| crystal | symmetry | system | method | remark | calculated band gap [eV] | experiment |
|---|---|---|---|---|---|---|
| rock-salt ZnO | No. 225 | - | HSE06+D3(BJ) | - | 2.54 | ZnO (phase not stated): band gap 3.37 eV (direct, bulk, approximate) |
| CSi5 | C222 | +1.5% biaxial strain in the (010) plane | HSE06 | - | 0.58 | - |
| Ir1 Li1 Sn1 Zr1 | No. 216 | - | LDA | - | 1.50 | - |
| Pd7Pb | Fm-3m | at 2 GPa | HSE06 | - | 0.00 | - |
| La3IrCuNiAl3 | P-62m | - | SOGGA | - | 0.00 | - |
| Mo1 Se6 Ti1 W1 | No. 156 | - | HSE06 | - | 0.00 | - |
| tetragonal CaWO4 | - | +3% biaxial strain in the (100) plane | HSE06 | - | 5.51 | - |
| In5P2Sb3 | Imm2 | - | r2SCAN | doubtful: the gap is so narrow that the bands may be crossed or inverted | 0.04 | - |
| As1 S1 Sc3 Se1 | No. 44 | -0.5% biaxial strain in the (001) plane | HSE06 | - | 0.00 | - |
| Pt1 S6 Sn1 Ti1 | No. 156 | - | TASK | - | 0.67 | - |
| ordered InTe0.5S0.5 | No. 46 | +2.4% biaxial strain in the (001) plane | HSE06 | - | 0.58 | - |
| In1 Nb2 Ti1 | No. 131 | - | PBEsol+DMFT | - | 0.00 | - |